{"formula": "rhombohedral BaO3Ti", "sg": "R3m, rhombohedral", "case": "interstitial Mo atom (Mo_i)", "xc": "r²SCAN", "Bader charge of the Mo atom in charge state +2 [e]": 1.48, "Bader charge of the Mo atom in charge state +1 [e]": 1.30}